Simulation summary

BaGeF6 in R-3m by PBEsol → bulk modulus B 58 GPa
TiSi3C4 in P3m1 by PET-OMAD-S (machine-learned potential) → bulk modulus B 195 GPa